With r2SCAN+rVV10, we obtain for an inhibitor layer of ethanethiol (bound by EtSH + OH* → C2H5S* + H2O) on amorphous HfO$_2$ surface with an OH density of 6.7 nm⁻² (surface cell area 1.19 nm², 0.8 molecules nm⁻²) (remark: one patch of a glass that a learned potential made) a mean length of the S-Hf bonds to the surface of 2.68 Å, a mean Bader charge of a molecule's largest adsorbed fragment of -0.61 e and a change in the cell's dipole moment from the uninhibited surface (positive if its positive end points outward) of -0.10 e Å.